{"formula": "the gas-phase protolysis VOCl3 + HN(CH3)2 → VO(N(CH3)2)Cl2 + HCl", "xc": "ωB97X-D3(BJ)", "new V–N bond length in the first product [Å]": 1.77, "Mayer bond index for the V-N bond formed in the first product": 1.24, "V Hirshfeld charge (first product) [e]": 0.45, "length of the newly formed H–Cl bond in the second product [Å]": 1.28, "Mayer bond index for the H-Cl bond formed in the second product": 0.99}